Co1 Ni1 Si2 (010) (Pmc2$_1$), 5.8 Å thick layer
functional: r²SCAN
vacuum work function: 4.3 eV

P1 V1, (10-10) film, approx. thickness 8 Å, Se instead of the outermost P
functional: PBE
remark: doubtful
vacuum work function: 4.1 eV